SnNiPd (space group No. 11) by PET-OMat-S (machine-learned potential) -> volume 16.0 Å3/atom